1. Fe<sub>3</sub>Ga<sub>2</sub>(PO<sub>4</sub>)<sub>4</sub> (space group P-1): r2SCAN+U incompressibility 84 GPa
2. Sr<sub>2</sub>SnO<sub>4</sub> (space group Pbam): DFT (r2SCAN) cell volume per atom 14.8 Å³/atom
3. Ce2CoSi2 (space group C2/m): DFT (r2SCAN) (remark: the magnetic order is undecided) maximum magnetic moment on an individual atom 1.23 μ_B, net magnetization 0.13 T, absolute spin polarisation at the Fermi level 79 %, magnetic energy difference ΔE = E<sub>other</sub> − E<sub>FM</sub> (lowest-energy other order) 0.0 meV per magnetic atom
4. Ca<sub>3</sub>In<sub>2</sub>As<sub>4</sub> (space group Pnnm): r2SCAN+rVV10 magnetic moment per atom 0.00 Bohr magnetons per atom
5. Pb3Dy14S24 (space group C2): hybrid DFT (HSE06) density 6.87 g/cm3, energy relative to competing phases 64 meV per atom
6. Sr<sub>2</sub>Rh<sub>12</sub>Sn<sub>7</sub> (space group P-6), (11-20)-oriented surface: DFT-PBEsol E<sub>surf</sub> 1.47 J m-2
7. Cu<sub>2</sub>CdGeTeS<sub>3</sub> (space group Cm): Boltzmann equation in r2SCAN ratio of coherence conductivity κ<sub>c</sub> to total lattice thermal conductivity κ<sub>L</sub> at 300 K (BTE with the r2SCAN functional) 2.66 %, lattice thermal conductivity anisotropy ratio κ<sub>max</sub>/κ<sub>min</sub> at 300 K (BTE, r2SCAN) 1.17, lattice thermal conductivity along the least conductive direction at 300 K (BTE, r2SCAN) 3.19 W/(m·K), r2SCAN BTE mode-averaged phonon linewidth normalized by frequency at 300 K 2.82 %, r2SCAN direction-averaged lattice thermal conductivity κ<sub>L</sub> at 300 K 3.52 W/(m·K)
8. NaCl-type BaPo: DFT (r2SCAN) density 6.16 g/cm3, energy relative to competing phases -282 meV per atom, cohesion energy 3.99 eV atom⁻¹; vs experiment: density 6.3 g/cm³ (halite type)
9. LiV<sub>2</sub>O<sub>5</sub> (space group Pmn2<sub>1</sub>): r2SCAN+U with the gap of HSE06, with independent particles film k at 365 nm 0.04, n (film, λ = 365 nm) 1.91
10. InSiTe<sub>3</sub> (space group P-31m): ensemble Monte Carlo (on r2SCAN's valleys corrected by HSE06) (remark: with couplings borrowed from higher states) electron v<sub>d</sub> (100 kV/cm) 0.50 10⁷ cm/s
11. Mg<sub>2</sub>RhGe (space group P6<sub>3</sub>/mmc): r2SCAN+rVV10 cell volume per atom 17.1 Å³/atom
12. FeAsTe (space group P21/c): DD-r2SCANH with spin-orbit coupling calculated band-gap energy 1.20 eV